First-principles data

[rev-vdW-DF2] reaction AlH3Cl* + NiCl* → AlH2Cl* + NiHCl* on the Al-terminated Ni2Al3(10-11) surface (remark: this method puts whole depositions too far uphill): reaction energy at infinite separation of the adsorbed species = -0.05 eV